MnFe3 (space group R-3m), +2.4% uniaxial strain along [0001] / LDA / net spin moment 1.72 μB/atom